DFT results

[DFT (r2SCAN)] indium gallium oxide (amorphous, 1 In per 1 Ga), Ga atom (neighbours O at 1.84, 1.84 and 1.87 Å; H at 1.55 Å; nearest metal Ga at 3.11 Å; 1.55 Å from the defect) at interstitial H (charge -1; as H on metal; nearest metals Ga at 1.5 Å, In at 1.9 Å, In at 3.1 Å, Ga at 3.2 Å and Ga at 3.2 Å) (remark: not checked against measurements; a learned potential made the glass; usually not the lowest form at this charge; without the cell's charged background, about 0.2 eV higher per unit of positive charge; with the core hole its sign may differ): initial-state ΔBE(Ga 1s) vs. the Ga mean in the defect-free film = -0.05 eV, defect-induced initial-state shift in the Ga 1s binding energy of the same atom = -0.45 eV
[DFT (r2SCAN)] amorphous InGaZnO4, Ga atom (bonded to 4 O; 2.50 Å from the defect) at an O vacancy (charge +2; the missing O was bonded to 1 Ga and 2 Zn; nearest metals Zn at 2.2 Å, Ga at 2.5 Å, Zn at 2.8 Å, Ga at 3.1 Å and Ga at 3.5 Å) (remark: not checked against measurements; a learned potential made the glass; without the cell's charged background, about 0.2 eV higher per unit of positive charge; with the core hole its sign may differ): initial-state ΔBE(Ga 1s) vs. the Ga mean in the defect-free film = 0.24 eV, defect-induced initial-state shift in the Ga 1s binding energy of the same atom = 0.56 eV